Within DD-r²SCAN, a pair made of a vacant O site and a Ba-on-Hf substitution in monoclinic HfO<sub>2</sub> (P2<sub>1</sub>/c) (in its lowest form at each charge) (remark: not checked against measurements) is found to have a relaxation volume of the defect with charge -1, electron chemical potential at the VBM of 10.8 Å3 and a relaxation volume in charge state -1 with the Fermi level at the conduction band minimum of 9.5 Å3.

Within HSE06, Al on Si's site next to interstitial H in HfSiO4 (I41/amd) (in its lowest form at each charge) (remark: not checked against measurements) is found to have a relaxation volume in charge state 0 of 5.6 Å3, a slope of the defect formation energy versus biaxial strain in the (001) plane (tensile positive) for charge state 0 of -63 meV/%, a minimum ∂E<sub>form</sub>/∂ε over orientations, uniaxial tension along [100] with lateral relaxation, charge state 0 of -61 meV/% and a rate of change of the formation energy with uniaxial-stress tensile strain along [100], q = 0, highest value over orientations of 1 meV/%.

Within DD-r²SCAN, a pair made of a Ga-on-Si substitution and a Ga-on-Si substitution in 4H-SiC (P6<sub>3</sub>mc) (in its lowest form at each charge) (remark: not checked against measurements) is found to have a relaxation volume of the defect with charge -1, electron chemical potential at the VBM of 8.7 Å3, a relaxation volume in charge state -1 with the Fermi level at the conduction band minimum of 8.2 Å3, a dE_f/dε_∥ ((001) biaxial strain, tension positive, charge state -1, E<sub>F</sub> = E<sub>VBM</sub>) of -155 meV/%, a lowest slope of formation energy vs. tensile strain among defect orientations, uniaxial stress along [100], charge -1, Fermi level at the valence band maximum of -95 meV/% and a maximum strain derivative of the defect formation energy over orientations, uniaxial tension along [100], charge state -1, Fermi level at the VBM of 5 meV/%.